Task: estimate the r2SCAN+rVV10 result for P213 CoSi(100) on Pmmn TaNi3(010).
Answer: work of separation per unit area 4.90 J/m^2, shortest nearest-neighbor distance across the interface 2.12 angstrom and contact potential difference -0.242 eV

Task: estimate the r2SCAN+rVV10 result for PtCoO2(11-20) (R-3m) on NaScO2(10-14) (R-3m), coincidence cell 4 (remark: this method failed a lab check: work of separation).
Answer: work of separation per unit area 1.09 J/m^2

Task: estimate the r2SCAN+rVV10 result for NbN(100) (Fm-3m) on TiSi2(001) (Cmcm), coincidence cell 2.
Answer: work of separation per unit area 1.86 J/m^2, shortest nearest-neighbor distance across the interface 2.16 angstrom and contact potential difference -1.34 eV

Q: What does r2SCAN+rVV10 give for NbP(101) (I4_1md) on As2Se3(010) (P2_1/c) (remark: this method failed a lab check: work of separation)?
A: The work of separation per unit area is 1.95 J/m^2.

Task: estimate the r2SCAN+rVV10 result for Tl(0001) (P6_3/mmc) on Ru(0001) (P6_3/mmc).
Answer: work of separation per unit area 2.35 J/m^2, shortest nearest-neighbor distance across the interface 2.72 angstrom and contact potential difference -1.57 eV

Q: What does r2SCAN+rVV10 give for YB4(110) (P4/mbm) on Ta3N5(001) (Cmcm) (remark: this method failed a lab check: work of separation)?
A: The work of separation per unit area is 3.46 J/m^2.

Q: What does r2SCAN+rVV10 give for Ag2SO4(011) (Fddd) on Ag3PO4(110) (P-43n)?
A: The work of separation per unit area is 0.800 J/m^2, the shortest nearest-neighbor distance across the interface is 2.18 angstrom and the interface dipole Δ is -0.301 eV.

Q: What does r2SCAN+rVV10 give for NbIr(100) (P4/mmm) on TaTe4(110) (P4/mcc)?
A: The work of separation per unit area is 2.24 J/m^2, the shortest nearest-neighbor distance across the interface is 2.79 angstrom and the contact potential difference is 0.102 eV.

Task: estimate the r2SCAN+rVV10 result for CaF2(110) (Fm-3m) on Cu3VS4(110) (P-43m).
Answer: work of separation per unit area 0.600 J/m^2, shortest nearest-neighbor distance across the interface 1.95 angstrom and interface dipole Δ -1.29 eV

Q: What does r2SCAN+rVV10 give for Im-3m Li(110) on Pm-3m Cu3Au(110)?
A: The work of separation per unit area is 2.36 J/m^2, the shortest nearest-neighbor distance across the interface is 2.45 angstrom and the contact potential difference is -1.53 eV.

Task: estimate the r2SCAN+rVV10 result for Nb21S8(110) (I4/m) on Ru(10-10) (P6_3/mmc).
Answer: work of separation per unit area 5.05 J/m^2, shortest nearest-neighbor distance across the interface 2.35 angstrom and contact potential difference -1.33 eV

Task: estimate the r2SCAN+rVV10 result for Ti2AlN(0001) (P6_3/mmc) on MnS(100) (Fm-3m) (remark: this method failed a lab check: work of separation).
Answer: work of separation per unit area 2.67 J/m^2